First-principles data

- Fm-3m TiN(100) on Fm-3m Ir(100): r2SCAN+rVV10 work of separation 3.23 J/m², shortest distance across 2.15 Å, contact potential -2.91 eV
- TiN(001)/rutile-type TiO₂(101) stack: r2SCAN+rVV10 spacing 1.83 Å
- D011 nickel trialuminide: DFT-PBEsol net moment 0.00 μB/atom
- orthorhombic Al₂Si₃C₄O (Cmc2₁): r2SCAN+rVV10 energy of formation -0.75 eV/atom
- cubic HfC(100)/β-W(100): r2SCAN+rVV10 work of separation 3.46 J/m², shortest distance across 2.18 Å, contact potential -1.17 eV
- film of cubic BaS(100) on tetragonal Ca₄Sb₂O(001): r2SCAN+rVV10 with HSE06 band edges valence offset (film less substrate) -2.29 eV, conduction offset (film less substrate) -0.588 eV
- tetragonal MnAl(201)/cubic ZnS(110): r2SCAN+rVV10 (remark: this method failed a lab check: work of separation) work of separation 1.11 J/m²
- monoclinic Ga₂Ti₂O₇ (C2/m): DFT-r2SCAN shear modulus 66 GPa, Young's modulus 174 GPa
- cubic SrS(100)/tetragonal RbN₃(001): r2SCAN+rVV10 work of separation 0.507 J/m², shortest distance across 2.71 Å, interface dipole 0.183 eV
- P63/mmc Ti3Al(0001) on I4/mcm CuAl2(110): r2SCAN+rVV10 work of separation 3.68 J/m², shortest distance across 2.59 Å, contact potential -0.0448 eV
- Ru(0001) on Ti-ended PbTiO3(100) (tetragonal perovskite structure): r2SCAN+rVV10 (remark: this method failed a lab check: a work of adhesion's change between two substrates) work of separation 2.05 J/m², work of adhesion (at most twice the metal's surface energy) 2.05 J/m², contact angle 112 degrees
- P63/mmc Ru(10-10) on Pm-3m BaSnO3(100): r2SCAN+rVV10 shortest distance across 2.15 Å, interface dipole 0.588 eV
- hexagonal VW₃C₄ (P6₃/mmc): DFT-r2SCAN volume 10.0 Å³/atom
- Be5Zn7AsP7 (P-4m2): DFT-r2SCAN bulk modulus 84 GPa
- beta-NaFeO2-type cadmium germanium nitride: DFT-r2SCAN shear modulus 76 GPa, Young's modulus 196 GPa
- fcc Au(111)/tetragonal TiAl(101): r2SCAN+rVV10 work of separation 3.41 J/m², shortest distance across 2.72 Å, contact potential 0.980 eV
- InGaAs (In content 25%)/In₀.₁₂₅Al₀.₃₇₅Ga₀.₅As heterojunction grown on In₀.₂₅Ga₀.₇₅As(001): HSE06+SOC electron barrier from the first layer into the second 0.479 eV, hole barrier from the first layer into the second 0.168 eV, theoretical first layer's gap 0.883 eV, theoretical second layer's gap 1.53 eV
- trigonal SnS₂(0001)/orthorhombic CrSBr(001): r2SCAN+rVV10 work of separation 0.186 J/m², shortest distance across 3.52 Å, interface dipole 0.0175 eV
- film of tetragonal BaHI(001) on cubic GaN(110): r2SCAN+rVV10 with HSE06 band edges valence offset (film less substrate) -0.0135 eV, conduction offset (film less substrate) 0.475 eV
- zinc-blende AlSb(111)B/hexagonal SrCuAs(0001), coincidence cell 2: r2SCAN+rVV10 work of separation 1.52 J/m², shortest distance across 2.53 Å, interface dipole 2.17 eV
- Cr(110) on MgGa2O4(001) (spinel structure): r2SCAN+rVV10 spacing 1.17 Å
- monoclinic CuInTiTe₃ (P2₁/m), (100) surface: DFT-r2SCAN (remark: perhaps lowered by a distortion) surface energy 0.17 J/m2
- tetragonal MgF₂(100)/cubic BaSnO₃(100): r2SCAN+rVV10 work of separation 0.616 J/m², shortest distance across 2.06 Å, interface dipole 1.36 eV
- weberite-type Y₃TaO₇ (C222₁): DFT-r2SCAN energy of formation -3.71 eV/atom